Computed values

## NiPt<sub>3</sub>Zr<sub>4</sub>Ge<sub>4</sub> [R3m]
PET-OMat-S (machine-learned potential) results
volume per atom: 19.2 Å^3/atom